Calculated properties

crystal & space group & functional & result \\
\hline
Br8 In2 Pb1 U1 & P$\bar{1}$ & r²SCAN+U & saturation magnetization 0.050 T \\
Mg7 Zr1 & Fm$\bar{3}$m & r²SCAN & saturation magnetization 0.080 T; spin polarisation at the Fermi level -62 % \\